First-principles data

formula & case & theory & remark & result \\
\hline
BN adsorbed on the Ir(111) surface & - & rev-vdW-DF2 & - & shortest bond from adsorbate B to surface Ir 2.06 Å; shortest bond from adsorbate N to surface Ir 2.12 Å; B-N bond length within the adsorbate 1.43 Å \\
amorphous In-Ga-Zn oxide (In:Ga:Zn = 4:2:3) & O atom (bonded to 3 In and 1 Ga; 2.98 Å from the defect) at an O vacancy (charge 0; the missing O was bonded to 1 In and 2 Ga; nearest metals Ga at 1.5 Å, In at 1.7 Å, Ga at 2.9 Å, In at 3.0 Å and Zn at 3.2 Å) & r²SCAN & not checked against measurements; a learned potential made the glass; with the core hole its sign may differ & initial-state O 1s binding-energy shift (relative to its element's mean in the defect-free film) 0.23 eV; initial-state O 1s binding-energy shift (relative to the same atom without the defect) -0.27 eV \\
gas-phase reaction Si(CH3)3(N(CH3)2) + C6H5OH → Si(CH3)3(OC6H5) + HN(CH3)2 & second reactant: a molecular model of a phenolic hydroxyl; surface modeled: an oxidised carbon mask, or a resist & PBE0-D3(BJ)//ωB97X-D3(BJ) & not checked against measurements; part of the path wasn't followed, so the barrier may be higher & activation enthalpy at 298 K (from separated reactants, singlet path) 43.6 kJ/mol \\
AlN, layered hexagonal, buckling suppressed by constraint, cation-site dopants Ca (16.7%) and V (8.33%) & relaxed lattice parameters and positions (zero stress), one Al₃₆Ca₈V₄N₄₈ SQS, no configurational averaging & r²SCAN+rVV10 & - & effective coordination number of N 4.1; mean bond length of N 1.972 Å \\
SiO₂/Si₀.₇₅Ge₀.₂₅(001) strained to Si & Si dangling bond (backed by two Si and one Ge, a centre of the Pb family) near the interface, 0.9 Å into the Si0.75Ge0.25 from interface 1, total charge 0, reaction: Si-H + HCl → Si-Cl + H2 & RPBE & one path at one site in one model; not checked against measurements & forward barrier 0.81 eV; reverse barrier 1.65 eV; reaction energy (final less initial state) -0.84 eV \\
gas-phase reaction Hf(NMe2)3(hmds) → Hf(NMe2)3 + hmds & hmds: bis(trimethylsilyl)amido & a collision-limit estimate on PBE0-D3(BJ) & not checked against measurements & log10 of an upper bound on the high-pressure rate constant in s⁻¹ (200 °C) -30.2; log10 of an upper bound on the high-pressure rate constant in s⁻¹ (300 °C) -21.2; log10 of an upper bound on the high-pressure rate constant in s⁻¹ (400 °C) -14.9 \\
amorphous Si3N4 with 4.3 NH2 and 4.3 NH per nm² & reaction [C5H7O2]* + Ru(PhEt)(Et-chd) → [C5H7O2]Ru(PhEt)* + Et-chd (Ru(PhEt)(Et-chd) = (1-ethyl-1,4-cyclohexadiene)(ethylbenzene)ruthenium) at a full inhibitor layer of acetylacetone (enol) (bound by Hacac + NH2* → C5H7O2* + NH3; 3.4 per nm²), 1.16 nm² cell, gas at 10 Pa & transition-state theory on rev-vdW-DF2//r²SCAN+rVV10 & not checked against measurements; crowded by its periodic images; from a constrained structure, not a true saddle; its edge-sharing tetrahedra may be unusually reactive; one patch of a glass that a learned potential made; the products lie above the transition state; the slab has a lower form; with estimated vibrations & Arrhenius activation energy of the reaction from the adsorbed state (250 °C) 2.22 eV; log10 of the rate constant of the reaction from the adsorbed state in s⁻¹ (250 °C) -5.9 \\
amorphous InGaZnO₄ generated with a cooling rate of 270 K/ps & O atom (bonded to 2 In and 1 Ga; 3.63 Å from the defect) at an O vacancy holding two H (charge 0; as two H on metals; the missing O was bonded to 2 In and 2 Ga; nearest metals Ga at 1.8 Å, In at 2.1 Å, Ga at 2.4 Å, In at 2.5 Å and In at 3.6 Å) & r²SCAN & such values missed their lab check; a learned potential made the glass & quadrupole coupling C_Q of ¹⁷O 5.01 MHz; field-gradient asymmetry η 0.34 \\
(111) surface of TiN with a full oxygen overlayer where the next nitrogen layer would lie and hydrogen on every third oxygen atom & surface Ti atom (bonded to 2 O and 3 N, and to O of the adsorbate; 1.1 Å below the adsorbate-free surface's top heavy atom; one of 2 alike) beside adsorbed atomic O, coverage = 1.08/nm2 & PBEsol ΔSCF on r²SCAN+rVV10 geometries & its lab check passed, but had no case like this; an idealized termination; its calibration, in a metal, may not carry over; a bond of the surface opens & core-level Ti 2p3/2 binding energy (from the Fermi level, calibrated to one measured line) 455.11 eV \\
gaseous SnH2(SiH3) & name: dihydrido(silyl)tin & r²SCAN-D4//ωB97X-D3(BJ) & not checked against measurements & vertical ionization energy 8.02 eV; adiabatic ionization energy 7.31 eV; vertical electron affinity 1.39 eV; adiabatic electron affinity 2.13 eV; anion vertical detachment energy 2.63 eV \\
bare Ru(0001) & reaction [C5H14NSi]* + HfCp(NMe2)3 → NMe2* + [C5H14NSi]Hf(C5H5)(NMe2)2* (HfCp(NMe2)3 = (cyclopentadienyl)tris(dimethylamido)hafnium) at a full inhibitor layer of (dimethylamino)trimethylsilane (bound by SiMe3(NMe2) → SiC5H14N* + ½ H2; 1.9 per nm²), 1.57 nm² cell & r²SCAN+rVV10 & not checked against measurements; from a constrained structure, not a true saddle & transition-state energy (relative to the separated reactants) 2.40 eV; activation barrier (from the adsorbed state) 2.66 eV \\
amorphous SiO₂ with 4.1×10¹⁴ OH/cm² & dicarbonyl(methylcyclopentadienyl)(nitrosyl)molybdenum adsorbed, 1.45 nm² supercell & transition-state theory on HSE06-D3(BJ)//r²SCAN+rVV10 & not checked against measurements; one patch of a glass that a learned potential made; the slab has a lower form & Arrhenius activation energy of molecular desorption (250 °C) 1.22 eV; log10 of the rate constant of molecular desorption in s⁻¹ (150 °C) 4.7; log10 of the rate constant of molecular desorption in s⁻¹ (250 °C) 7.5; log10 of the rate constant of molecular desorption in s⁻¹ (350 °C) 9.4; log10 of the rate constant of molecular desorption in s⁻¹ (450 °C) 10.7 \\